Task: estimate the PBEsol result for Au3AsS4 [I-42m].
Answer: ΔH<sub>f</sub> 0.10 eV/atom

Task: estimate the r²SCAN result for orthorhombic ordered LaCo<sub>2</sub>Mg<sub>0.5</sub>Zn<sub>0.5</sub> [#38] (remark: doubtful: it includes the strain energy of another functional's geometry).
Answer: ΔH<sub>f</sub> 0.12 eV/atom